[CAM-B3LYP] YGaN2 (P-4m2): calculated direct gap Eg,dir = 5.872 eV
[HSE06] gold copper chloride (Au₃CuCl₄) (I4̄2m), cell parameters taken from Ag₃CuCl₄: calculated direct gap Eg,dir = 0.952 eV
[HSE03] wurtzite AlAs (P63mc): calculated direct gap Eg,dir = 2.346 eV; vs experimental value: AlAs (F-43m): smallest direct gap 3.0 eV (298 K)
[LDA] SnSi2Ge3 (Cm), -2% biaxial strain in the (001) plane (remark: doubtful: the gap is so narrow that the bands may be crossed or inverted): calculated direct gap Eg,dir = 0.599 eV